First-principles data

According to PBEsol, Sr5Mg4Zn (P4/mmm) has a V/N of 33.8 Å^3/atom.

According to BEEF-vdW, InGaS2 (#12) has a V/N of 26.3 Å^3/atom.

At the PBEsol level, Pb3Sn3Te5Se (#12) shows a V/N of 31.4 Å^3/atom.

According to SevenNet-l3i5 (machine-learned potential), Mg4Ce2PtCu (#6) has a V/N of 22.8 Å^3/atom.